Calculated properties

r²SCAN+rVV10 run on initially bare monoclinic WO3(001), after replacing 3.7 O per nm² by 2 Br each, 1.08 nm² cell (remark: from a provisional projection) finished: mean Br-W ICOHP (added Br bonded to 1 W) = -4.44 eV, mean Br-W bond order ICOBI (added Br bonded to 1 W) = 0.87